First-principles data

scission of surface-bound SiFN(CH₃)₂ into surface-bound N(CH₃)₂ and SiF on the Co/Si termination of CoSi(100)
functional: r2SCAN+rVV10//rev-vdW-DF2
remark: not checked against measurements; the slab's lower magnetic state isn't used
ΔE of reaction with adsorbates at infinite separation: 0.40 eV

first transition state in the aqueous cleavage of the Si-Si bond of Si(SiH3)F2-SiH3 (a cluster model of silicon) by water (helped by NH3), 3 further explicit waters, etchant at 1 mol/L, associative path; at this point: Si-O forms and 2 H transfers
functional: ωB97M-V/SMD//B3LYP-D4
Wiberg bond index of the Si–Si bond to the leaving group: 0.93
q_IAO(central Si): 1.16 e
intrinsic atomic orbital (IAO) charge of the departing silicon: 0.33 e
Wiberg bond order (WBO) of the forming silicon–oxygen bond: 0.37